DFT results

Crystal; Space group; System; Method; Remark; Result; experiment
VMoSTe3; P3m1; -; DFT-LDA; doubtful; "DOS within ~0.2 eV of EF 0.349 states/eV per atom; spin polarization P close to the Fermi level -16.02 %"; -
MoTaSTe3; P3m1; on the lattice of MoVSTe3; r2SCAN+rVV10; -; DOS within ~0.2 eV of EF 0.590 states/eV per atom; -
NiFe; P-6m2; -; r2SCAN+rVV10; -; "DOS within ~0.2 eV of EF 0.685 states/eV per atom; average Fermi velocity 4.001 10⁵ m/s; spin polarization P close to the Fermi level -62.22 %; largest single-site spin moment (m_max) 2.729 μB"; Fe0.5Ni0.5 (alloy, Fm-3m): ordered moment = 2.54 μB (single crystal, for Fe, 300 K, disordered, neutron scattering)
CoAl₃Cu₂; P4mm; at 1.5 GPa; DFT (PBE); -; DOS within ~0.2 eV of EF 0.483 states/eV per atom; -